First-principles data

compound; system; functional; remark; ΔE_FS of an interstitial solute, bulk RuAl site to RuAl fracture surface (negative if bound) [eV]
interstitial B at the metastable form of the coincidence interface of RuAl(110) with O-terminated α-quartz SiO2(0001); 1.26 nm² of interface per solute atom, surface cell ratio 10:6, relative rotation 0°, residual SiO2 strain 1.1% / -1%; r2SCAN meta-GGA; "not checked against measurements; an idealized interface, with no sites tried inside the SiO2; the partner has distorted; the clean interface may be only metastable; it's nearly two separate defects in one place; may depend strongly on the coverage; may not be fully relaxed; the host has moments that may be an artifact; the interface was relaxed in a higher electronic state; the conductor would break within itself first; the fracture surfaces are metastable; the bare oxygen-rich face may have a lower form"; -2.15